First-principles data

At the r2SCAN meta-GGA level, Mg3AgCu2 (space group P4/mmm) shows an electronic density of states near the Fermi level (within about 0.4 eV) of 0.288 states/eV per atom.

At the r2SCAN meta-GGA level, a neutral Mg-on-Ni antisite in MgRh₂Ni (space group #119) (simulation box of 32 atoms) shows an electronic density of states near the Fermi level (within about 0.4 eV) of 0.967 states/eV per atom.

At the r²SCAN+rVV10 level, Mn₂CoGa (space group #216) shows an electronic density of states near the Fermi level (within about 0.4 eV) of 0.390 states/eV per atom, a spin polarization ratio near the Fermi energy of 12.59 % and a maximum spin magnetic moment on a single atom of 3.665 Bohr magnetons.

According to HSE06 hybrid DFT, a neutral vacant Zn site (8-fold site) in Mg₅CuZn₄ (space group #123) (simulation box of 40 atoms) has an electronic density of states near the Fermi level (within about 0.4 eV) of 0.257 states/eV per atom.

At the HSEsol level, La₂ScPt₄Al₃ (space group #115) shows an electronic density of states near the Fermi level (within about 0.4 eV) of 0.552 states/eV per atom.

According to r2SCAN meta-GGA, a Ga-for-In substitution (site 2 of 3) in Ba₂AgZn₃In₄ (space group #21) (1 in every 12 substituted) has an electronic density of states near the Fermi level (within about 0.4 eV) of 0.496 states/eV per atom.

According to r2SCAN meta-GGA, Hf2CuNi5 (space group Pmm2) has an electronic density of states near the Fermi level (within about 0.4 eV) of 0.520 states/eV per atom and an energy relative to the composition-weighted average of HfNi₃ and HfCu₃ in their Pmmn forms of -1.900 meV/atom.

At the r²SCAN+rVV10 level, an Ir-for-Ni substitution (site 2 of 7) in PdNi₇Ge₄ (space group #6) (1 in every 14 substituted) shows an electronic density of states near the Fermi level (within about 0.4 eV) of 0.422 states/eV per atom.

At the DFT (PBEsol) level, Cu (space group Fm-3m) shows an electronic density of states near the Fermi level (within about 0.4 eV) of 0.299 states/eV per atom.

At the r²SCAN+SOC level, a neutral vacant Au site (site 3 of 5) in Au₁₂AgZn₃ (space group #123) (simulation box of 32 atoms) shows an electronic density of states near the Fermi level (within about 0.4 eV) of 0.289 states/eV per atom.

According to SCAN, NbMn (space group #221) has an electronic density of states near the Fermi level (within about 0.4 eV) of 0.361 states/eV per atom.

At the HSE03 level, a neutral Sr interstitial in Sr₈ZnBi₅ (space group #82) (simulation box of 28 atoms) (remark: doubtful: a label or description may not fit the structure that was computed) shows an electronic density of states near the Fermi level (within about 0.4 eV) of 0.328 states/eV per atom.